{"formula": "hexagonal TiTaRu2", "sg": "P-6m2, no. 187", "xc": "DFT (PBE)", "density of states within about 0.2 eV of the Fermi level [states/eV per atom]": 0.985, "mean Fermi velocity [10⁵ m/s]": 3.436}